Computed values

- bare Ta(110), ordered monolayer of the carboxylic acid C5H10O2 (R-COOH → RCOO* + ½ H2, R = butyl): BEEF-vdW on rev-vdW-DF2 geometries (remark: this kind of calculation missed its lab check; at one density or more, a carboxylate has bent over, and binds through its carbon too) packing density with the lowest energy per molecule (out of 3.72, 4.35 and 5.21) 4.35 molecules/nm²
- bare rutile SnO2(110), ordered monolayer of the phosphonic acid C18H39O3P (R-PO(OH)2 → RPO3H* + H*, R = octadecyl, H* on a surface anion): optB88-vdW on rev-vdW-DF2 geometries (remark: this kind of calculation missed its lab check; sensitive to the slab's thickness; at one density or more, not every molecule is bonded to the surface; at one density or more, protons moved, so the layer isn't quite the equation's product; at one density or more, a proton has passed between the heads, so the equation gives their average form) packing density with the lowest energy per molecule (out of 2.33, 3.11 and 4.66) 2.33 molecules/nm²
- bare m-HfO₂(001) surface, ordered monolayer of the phosphonic acid C12H27O3P (R-PO(OH)2 → RPO3H* + H*, R = dodecyl, H* on a surface anion): optB88-vdW on rev-vdW-DF2 geometries (remark: this kind of calculation missed its lab check; at one density or more, includes a rearrangement of the surface; at one density or more, protons moved, so the layer isn't quite the equation's product) packing density with the lowest energy per molecule (out of 2.53 and 3.79) 2.53 molecules/nm²
- bare (100) surface of TiN, ordered monolayer of the phosphonic acid C11H25O3P (R-PO(OH)2 → RPO3H* + ½ H2, R = undecyl): BEEF-vdW on rev-vdW-DF2 geometries (remark: this kind of calculation missed its lab check) packing density with the lowest energy per molecule (out of 3.2, 3.74 and 4.48) 3.20 molecules/nm²
- bare Cu2O(111), ordered monolayer of the thiol C2H6S (R-SH → RS* + H*, R = ethyl, H* on a surface anion): optB88-vdW on rev-vdW-DF2 geometries (remark: this kind of calculation missed its lab check; a non-stoichiometric surface may be more stable; at one density or more, the molecules pull a cation off the surface, and may etch it; at one density or more, includes a rearrangement of the surface) packing density with the lowest energy per molecule (out of 3.23 and 4.84) 3.23 molecules/nm²
- clean Mo(110), ordered monolayer of the carboxylic acid C7H6O2 (R-COOH → RCOO* + ½ H2, R = phenyl): r2SCAN+rVV10 on rev-vdW-DF2 geometries (remark: this kind of calculation missed its lab check; at one density or more, a carboxylate has bent over, and binds through its carbon too) packing density with the lowest energy per molecule (out of 3.58, 4.09 and 4.77) 3.58 molecules/nm²
- clean W(110), ordered monolayer of the alkyne C6H10 (R-C≡CH → RCC* + ½ H2, R = butyl): BEEF-vdW on rev-vdW-DF2 geometries (remark: this kind of calculation missed its lab check) packing density with the lowest energy per molecule (out of 3.54, 4.04 and 4.72) 3.54 molecules/nm²
- clean Co(0001), ordered monolayer of the phosphonic acid C8H19O3P (R-PO(OH)2 → RPO3H* + ½ H2, R = octyl): r2SCAN+rVV10 on rev-vdW-DF2 geometries (remark: this kind of calculation missed its lab check) packing density with the lowest energy per molecule (out of 3.17, 3.81 and 4.76) 4.76 molecules/nm²
- clean Cu(100), ordered monolayer of the carboxylic acid C5H10O2 (R-COOH → RCOO* + ½ H2, R = butyl): optB88-vdW on rev-vdW-DF2 geometries (remark: this kind of calculation missed its lab check) packing density with the lowest energy per molecule (out of 3.94, 4.51 and 5.26) 5.26 molecules/nm²
- bare m-ZrO₂(1̄11) surface, ordered monolayer of the amine C18H39N (R-NH2 → RNH2*, R = octadecyl): r2SCAN+rVV10 on rev-vdW-DF2 geometries (remark: this kind of calculation missed its lab check) packing density with the lowest energy per molecule (out of 2.25 and 4.51) 2.25 molecules/nm²
- clean Ru(0001), ordered monolayer of the phosphonic acid C12H11O3P (R-PO(OH)2 → RPO3H* + ½ H2, R = biphenyl-4-yl): BEEF-vdW on rev-vdW-DF2 geometries (remark: this kind of calculation missed its lab check) packing density with the lowest energy per molecule (out of 3.17, 3.97 and 4.54) 3.17 molecules/nm²
- bare (101̄0) surface of AlN, ordered monolayer of the thiol C8H18S (R-SH → RS* + H*, R = octyl, H* on a surface anion): BEEF-vdW on rev-vdW-DF2 geometries (remark: this kind of calculation missed its lab check) packing density with the lowest energy per molecule (out of 2.59, 3.24 and 4.32) 3.24 molecules/nm²
- hydroxyl-covered (0001) plane of α-phase Al₂O₃ with 15.3 × 10¹⁴ bridging OH groups per cm², ordered monolayer of the aminosilane C16H21NSi (O-H* + R-SiMe2(NMe2) → O-SiMe2R* + HNMe2, R = biphenyl-4-yl): optB88-vdW on rev-vdW-DF2 geometries (remark: this kind of calculation missed its lab check; at one density or more, includes a rearrangement of the surface) packing density with the lowest energy per molecule (out of 2.04, 2.56 and 3.41) 2.04 molecules/nm²
- (101)-oriented α-cristobalite SiO₂ with 4.9 × 10¹⁴ single ≡Si-OH groups per cm², ordered monolayer of the silanetriol C11H26O3Si (O-H* + R-Si(OH)3 → O-Si(OH)2R* + H2O, R = undecyl): optB88-vdW on rev-vdW-DF2 geometries (remark: this kind of calculation missed its lab check; the silanes aren't cross-linked) packing density with the lowest energy per molecule (out of 2.45 and 4.9) 2.45 molecules/nm²
- clean Au(111), ordered monolayer of the carboxylic acid C5H10O2 (R-COOH → RCOO* + ½ H2, R = butyl): BEEF-vdW on rev-vdW-DF2 geometries (remark: this kind of calculation missed its lab check; without the herringbone reconstruction) packing density with the lowest energy per molecule (out of 3.92, 4.58 and 5.49) 4.58 molecules/nm²
- Si(111):H (1 H per topmost Si), ordered monolayer of the alkene C8H8 (Si-H* + R-CH=CH2 → Si-CH2CH2R*, R = phenyl): BEEF-vdW on rev-vdW-DF2 geometries (remark: this kind of calculation missed its lab check) packing density with the lowest energy per molecule (out of 3.13, 3.91 and 5.21) 3.91 molecules/nm²